First-principles data

RPBE//rev-vdW-DF2 gives the reaction TaCp(CO)4* → TaCp(CO)3* + CO* on N-terminated ε-TaN(10-11) a transition-state energy relative to the adsorbed reactant of 0.33 eV and an apparent activation energy relative to the gas-phase reactant of -0.86 eV.